Computed values

InGaZnO4 in a low-density amorphous state at 5.24 g/cm³, Zn atom (bonded to 4 O; 3.33 Å from the defect) at interstitial H (charge -1; as H on metal; nearest metals In at 1.8 Å, In at 2.9 Å, Zn at 3.3 Å, In at 3.4 Å and Zn at 3.5 Å) by r2SCAN (remark: such values missed their lab check; a learned potential made the glass; usually not the lowest form at this charge) => quadrupole coupling C_Q of ⁶⁷Zn 20.1 MHz, field-gradient asymmetry η 0.83